Calculated properties

| Crystal | System | Method | Remark | Result |
|---|---|---|---|---|
| O-site-doped ZnO (P63mc, [S]/([S]+[O]) = 6.25%, N_S = 2.6×10²¹ cm⁻³) | neutral dopants in a periodic supercell, undoped r2SCAN lattice parameters, without SOC | HSE06 on r²SCAN geometries | not checked against measurements; the valence band edge is ill-defined | calculated center of gravity of the in-gap impurity band relative to the valence-band maximum 0.22 eV; calculated lowest energy of the dopant-induced band in the gap, referenced to the top of the valence band -0.14 eV; calculated top of the impurity band in the band gap, measured from the valence band maximum 0.51 eV; fractional occupation of the impurity band in the band gap 100 %; weight of the in-gap impurity states on the S site 30 %; contribution of the atoms neighboring S to the in-gap impurity band 23 % |
| Zn-site-doped ZnO (P63mc, [Sb]/([Sb]+[Zn]) = 2.78%, N_Sb = 1.2×10²¹ cm⁻³) | periodically repeated neutral impurity with 3m point symmetry, at the pure host's r2SCAN lattice constants, SOC not included | LAK on r²SCAN geometries | not checked against measurements; another form is close in energy, and other methods may prefer it | calculated center of gravity of the in-gap impurity band relative to the valence-band maximum 0.35 eV; calculated lowest energy of the dopant-induced band in the gap, referenced to the top of the valence band 0.16 eV; calculated top of the impurity band in the band gap, measured from the valence band maximum 0.40 eV; fractional occupation of the impurity band in the band gap 100 %; weight of the in-gap impurity states on the Sb site 20 %; contribution of the atoms neighboring Sb to the in-gap impurity band 50 % |
| N-site-doped GaN (P63mc, [Te]/([Te]+[N]) = 2.78%, N_Te = 1.2×10²¹ cm⁻³) | neutral dopants in a periodic supercell, undoped r2SCAN lattice parameters, without SOC | DFT (r2SCAN) | not checked against measurements; the valence band edge is ill-defined | calculated center of gravity of the in-gap impurity band relative to the valence-band maximum 0.08 eV; calculated lowest energy of the dopant-induced band in the gap, referenced to the top of the valence band -0.05 eV; calculated top of the impurity band in the band gap, measured from the valence band maximum 0.28 eV; fractional occupation of the impurity band in the band gap 100 %; weight of the in-gap impurity states on the Te site 25 %; contribution of the atoms neighboring Te to the in-gap impurity band 9 % |
| Ge-substituted 3C-SiC (F-43m, 1.56% of the C sublattice, dopant concentration 7.6×10²⁰ cm⁻³) | neutral dopants in a periodic supercell, undoped r2SCAN lattice parameters, without SOC | TASK on r²SCAN geometries | not checked against measurements; the valence band edge is ill-defined | calculated center of gravity of the in-gap impurity band relative to the valence-band maximum 0.37 eV; calculated lowest energy of the dopant-induced band in the gap, referenced to the top of the valence band 0.19 eV; calculated top of the impurity band in the band gap, measured from the valence band maximum 0.52 eV; fractional occupation of the impurity band in the band gap 100 %; weight of the in-gap impurity states on the Ge site 24 %; contribution of the atoms neighboring Ge to the in-gap impurity band 16 % |
| Ge (Fd-3m) with N on 0.781% of the Ge sites (3.4×10²⁰ cm⁻³) | periodic array of neutral dopants, at the undoped r2SCAN lattice, no spin-orbit coupling, conduction band edge taken at L | DFT (r2SCAN) | not checked against measurements | calculated center of gravity of the in-gap impurity band relative to the valence-band maximum 0.19 eV; calculated lowest energy of the dopant-induced band in the gap, referenced to the top of the valence band -0.04 eV; calculated top of the impurity band in the band gap, measured from the valence band maximum 0.35 eV; fractional occupation of the impurity band in the band gap 50 %; weight of the in-gap impurity states on the N site 10 %; contribution of the atoms neighboring N to the in-gap impurity band 27 % |
| InGaZnO4 (R3m) with H on 6.25% of the O sites (3.1×10²¹ cm⁻³) | crystal with Ga and Zn in separate layers, periodic array of neutral dopants, site beside 1 Ga and 3 Zn, at the undoped r2SCAN lattice, no spin-orbit coupling | HSE06 on r²SCAN geometries | not checked against measurements | calculated center of gravity of the in-gap impurity band relative to the valence-band maximum 0.15 eV; calculated lowest energy of the dopant-induced band in the gap, referenced to the top of the valence band 0.00 eV; calculated top of the impurity band in the band gap, measured from the valence band maximum 0.20 eV; fractional occupation of the impurity band in the band gap 100 %; weight of the in-gap impurity states on the H site 9 %; contribution of the atoms neighboring H to the in-gap impurity band 18 % |
| Te-doped 4H-SiC (P6₃mc, 0.781% of Si sites substituted, 3.8×10²⁰ cm⁻³) | neutral impurity under periodic boundary conditions, hexagonal-layer site surrounded by 4 C, site-symmetry group 3m, cell held at the undoped r2SCAN lattice, without spin-orbit coupling | DFT (r2SCAN) | not checked against measurements; another form is close in energy, and other methods may prefer it | calculated center of gravity of the in-gap impurity band relative to the valence-band maximum 1.84 eV; calculated lowest energy of the dopant-induced band in the gap, referenced to the top of the valence band 1.60 eV; calculated top of the impurity band in the band gap, measured from the valence band maximum 1.97 eV; fractional occupation of the impurity band in the band gap 100 %; weight of the in-gap impurity states on the Te site 33 %; contribution of the atoms neighboring Te to the in-gap impurity band 33 % |
| cubic In2O3 (Ia-3) doped with 1.9×10²¹ cm⁻³ Si (6.25% of the In sites) | ordered neutral dopants, site CN = 6 (O neighbors), undoped-host lattice (r2SCAN), site sym. -3, w/o SOC | TASK on r²SCAN geometries | not checked against measurements; another form is close in energy, and other methods may prefer it | calculated center of gravity of the in-gap impurity band relative to the valence-band maximum 0.08 eV; calculated lowest energy of the dopant-induced band in the gap, referenced to the top of the valence band 0.00 eV; calculated top of the impurity band in the band gap, measured from the valence band maximum 0.14 eV; fractional occupation of the impurity band in the band gap 100 %; weight of the in-gap impurity states on the Si site 0.0 %; contribution of the atoms neighboring Si to the in-gap impurity band 59 % |
| Sb-doped β-Ga2O3 (C2/m, 1.67% of Ga sites substituted, 6.3×10²⁰ cm⁻³) | ordered neutral dopants, site CN = 6 (O neighbors), undoped-host lattice (r2SCAN), site sym. m, w/o SOC | DFT (r2SCAN) | not checked against measurements; another form is close in energy, and other methods may prefer it | calculated center of gravity of the in-gap impurity band relative to the valence-band maximum 2.23 eV; calculated lowest energy of the dopant-induced band in the gap, referenced to the top of the valence band 2.10 eV; calculated top of the impurity band in the band gap, measured from the valence band maximum 2.26 eV; fractional occupation of the impurity band in the band gap 100 %; weight of the in-gap impurity states on the Sb site 34 %; contribution of the atoms neighboring Sb to the in-gap impurity band 51 % |